Computed values

Calculations on HfGeO₄ (space group P4̄2₁m) with r2SCAN yield a formation energy of -2.79 eV per atom.
With PBEsol, we obtain for Cu₄GeSiO₈ (space group I4̄) a formation energy of -1.14 eV per atom.
With LDA, we obtain for W₂SO₉ (space group P4/mmm) (remark: doubtful: it includes the strain energy of another functional's geometry) a formation energy of -1.82 eV per atom.
With optB88-vdW, we obtain for GeSc₄Te₇ (space group P3̄m1) (remark: doubtful: it includes the strain energy of another functional's geometry) a formation energy of -1.04 eV per atom.
With PET-OMat-S (machine-learned potential), we obtain for Sn₃Ag₁₂Sb (space group Pmm2) a formation energy of -0.02 eV per atom.
With LDA, we obtain for Sn₃ZnO₄ (space group P4mm) a formation energy of -1.43 eV per atom.
With SevenNet-0 (machine-learned potential), we obtain for Al₂ScYO₆ (space group P3̄m1) a formation energy of -3.27 eV per atom.
With PET-MAD-S 1.6 (machine-learned potential), we obtain for TaNbSe8 (space group P422) a formation energy of -0.59 eV per atom.
With r2SCAN, we obtain for In₅P₂As₃ (space group C2) a formation energy of -0.38 eV per atom.
Calculations on CoFe₃B₄ (space group Pm) with PET-OMat-S (machine-learned potential) yield a formation energy of -0.36 eV per atom.
Calculations on cotunnite-type ThO₂ with r2SCAN yield a formation energy of -4.07 eV per atom. Experiment gives ThO2 (face-centered cubic, Fm-3m) a formation enthalpy of -293.2 kcal/mol (298 K).
Calculations on AlAuTeSe (space group P4/nmm) with MACE-MPA-0 (machine-learned potential) yield a formation energy of -0.19 eV per atom.
Calculations on GaAl4P5 (space group I-4) with PET-OMAD-S+D3(BJ) (machine-learned potential) yield a formation energy of -0.48 eV per atom.
With PBE, we obtain for HfVO4 (space group P-4m2) a formation energy of -2.76 eV per atom.
Calculations on Ga₂InLaS₆ (space group P4/mmm) with SevenNet-l3i5 (machine-learned potential) (remark: doubtful: it relaxed to a cell whose proportions differ from the given one's by over 8%) yield a formation energy of -0.66 eV per atom.
Calculations on RuRe₂B₂ (space group P4/mbm) with PBEsol yield a formation energy of -0.15 eV per atom.